- ordered Ga0.75Al0.25N in P3m1, +3% (0001) biaxial strain: PET-MAD-S 1.6 (machine-learned potential) strain energy E_s 25.76 meV atom⁻¹, avg. in-plane stress (+ = tension) 11.80 GPa